Simulation summary

According to r2SCAN meta-GGA, zinc-blende Si0.5Ge0.5 has a relative energy E_rel (reference: Pmna structure) of 8.280 meV/atom.